α-cristobalite SiO2(101) with 4.9 single silanols per nm², band of the bend of CH bonded to two C and Hf (mixed with the C-C stretch of CH bonded to two C and Hf; the highest in wavenumber of 6 such; 2 modes per cell) at the reacting site after the step O-H* + HfCp(NMe2)3 → O-Hf(C5H5)(NMe2)2* + HNMe2, 1.6 nm² cell
functional: r2SCAN+rVV10
remark: such values missed their lab check in r2SCAN+rVV10; the product may have lower forms
harmonic frequency ω of the band's lowest-frequency mode: 1462 cm⁻¹
ν̃_harm of the band's highest-wavenumber component: 1469 cm⁻¹

H/Si(001)-(2×1) (fully covered apart from the reacting sites), band of the antisymmetric Si-H stretch of SiH3 bonded to Ge (2 modes per cell) at the reacting site after the step SiH3Cl(g) → SiH3* + Cl* (at neighbouring atoms of two dimers in one row (bare Ge and bare Ge)), 2.4 nm² cell
functional: r2SCAN+rVV10
remark: the product may have lower forms
harmonic frequency ω of the band's lowest-frequency mode: 2223 cm⁻¹
ν̃_harm of the band's highest-wavenumber component: 2236 cm⁻¹
harmonic wavenumber for polarization perpendicular to the surface: 2236 cm⁻¹
harmonic wavenumber for an electric field parallel to the surface: 2228 cm⁻¹

β-Si$_3$N$_4$(0001) with 6.0 NH$_2$/nm² and 6.0 NH/nm², band of the Si-N stretch of NH2 bonded to Si (mixed with the motion of the slab's own bonds; 3 modes per cell) at the reacting site after the step N-H* + MoF6 → N-MoF5* + HF, 1.5 nm² cell
functional: r2SCAN+rVV10
remark: such values missed their lab check in r2SCAN+rVV10; the product may have lower forms
harmonic frequency ω of the band's lowest-frequency mode: 850 cm⁻¹
ν̃_harm of the band's highest-wavenumber component: 874 cm⁻¹
harmonic wavenumber for polarization perpendicular to the surface: 871 cm⁻¹
harmonic wavenumber for an electric field parallel to the surface: 859 cm⁻¹